First-principles data

## triclinic HfZr<sub>2</sub>Si<sub>3</sub>N<sub>8</sub> (P1, #1)
DFT (PBE) results
remark: doubtful: it includes the strain energy of another functional's geometry
energy of mixing from Zr3Si3N8 and Hf3Si3N8 in the R3 structure: -0.068 meV/atom